Crystal  Space group  System  Theory  Calculated largest spacing between adjacent energy levels near the Fermi level [eV]  Calculated energy gap between occupied and unoccupied states [eV]
Al3PO7  R3m, rhombohedral  neutral oxygen monovacancy (3-fold site), periodic cell with 33 atoms  HSE06  5.097  5.097